DFT results

HSE run on BaSr2AlO4F (space group I4/mcm) finished: calculated bandgap = 6.1 eV
r²SCAN run on Sr4Ga3 (space group P-3) finished: bulk modulus B_0 = 25 GPa
r²SCAN run on Sr4Pd3Sn (space group Pmm2) finished: single-crystal elastic constant C44 = 14.6 GPa, single-crystal elastic constant C55 = 19.2 GPa, single-crystal elastic constant C66 = 19.3 GPa
r²SCAN run on Hf6RuAs2 (space group P-62m) finished: unsigned quadrupole coupling constant (QCC) of As = 22.8 MHz, As NQR frequency ν_NQR (highest line) = 11.4 MHz